Calculated properties

Tc$_4$Pt$_5$B (#160)
functional: r2SCAN meta-GGA
formation energy: -0.14 eV per atom

indium oxide iodide (#63)
functional: vdW-DF3-opt2
formation energy: -1.13 eV per atom

ThPa$_3$Co$_4$Sn$_4$ (#215)
functional: r2SCAN meta-GGA
formation energy: -0.39 eV per atom

MgAl$_2$ (#139)
functional: r2SCAN meta-GGA
formation energy: 0.03 eV per atom

KAuHg$_2$H$_2$ (#71)
functional: r²SCAN+rVV10
formation energy: -0.14 eV per atom

Zr$_3$Sb (#223)
functional: r2SCAN meta-GGA
formation energy: -0.48 eV per atom

TaO2(ClO2) (P21)
functional: r²SCAN+rVV10
formation energy: -1.56 eV per atom

SrAgBr (#129)
functional: vdW-DF3-opt2
formation energy: -1.11 eV per atom

Li$_7$Sr$_3$Si$_2$ (#164)
functional: r2SCAN meta-GGA
formation energy: -0.16 eV per atom

Li$_2$BiAuSe$_3$ (#9)
functional: r²SCAN+rVV10
formation energy: -0.72 eV per atom

LaPt2Au3 (P6/mmm)
functional: r2SCAN meta-GGA
formation energy: -0.63 eV per atom

(H3O)PbI3 (R3)
functional: r2SCAN meta-GGA
formation energy: -0.69 eV per atom

Ba$_3$Hf$_3$O$_6$(BO$_3$)$_2$ (#189)
functional: r2SCAN meta-GGA
formation energy: -3.41 eV per atom

LaBe2Si2 (I4/mmm)
functional: r²SCAN+rVV10
formation energy: -0.38 eV per atom

CaPbO$_2$ (#129)
functional: r2SCAN meta-GGA
formation energy: -2.14 eV per atom

ordered La$_3$In$_{0.5}$Ga$_{0.5}$ (#123)
functional: r²SCAN+rVV10
formation energy: -0.35 eV per atom

Mo2P (Pmmn)
functional: r2SCAN meta-GGA
formation energy: -0.30 eV per atom

Li$_4$BaSb$_2$ (#166)
functional: r2SCAN meta-GGA
formation energy: -0.93 eV per atom

CuRhO$_2$ (#194)
functional: r2SCAN meta-GGA
formation energy: -0.79 eV per atom

Li$_2$CuAs (#194)
functional: r2SCAN meta-GGA
formation energy: -0.59 eV per atom

Sc$_3$SbO$_7$ (#148)
functional: r2SCAN meta-GGA
formation energy: -3.06 eV per atom

Heusler ScPt$_2$Al
functional: r2SCAN meta-GGA
formation energy: -1.18 eV per atom

Lu$_2$B (#164)
functional: r2SCAN meta-GGA
formation energy: -0.32 eV per atom

Sr$_2$OF$_2$ (#164)
functional: r2SCAN meta-GGA
formation energy: -3.68 eV per atom

CaTeBrF (#129)
functional: r²SCAN+rVV10
formation energy: -2.46 eV per atom

KAu$_2$ (#191)
functional: r2SCAN meta-GGA
formation energy: -0.25 eV per atom

Cs$_2$InCl$_4$ (#65)
functional: r²SCAN+rVV10
formation energy: -1.92 eV per atom

LiInSiO$_4$ (#62)
functional: r²SCAN+rVV10
formation energy: -2.54 eV per atom

KB$_2$P$_2$ (#26)
functional: r2SCAN meta-GGA
formation energy: -0.27 eV per atom

Zr$_5$Os (#63)
functional: r²SCAN+rVV10
formation energy: -0.13 eV per atom

RhPdZn$_2$ (#225)
functional: r2SCAN meta-GGA
formation energy: -0.56 eV per atom

RbTl$_2$BSe$_3$ (#2)
functional: r²SCAN+rVV10
formation energy: -0.62 eV per atom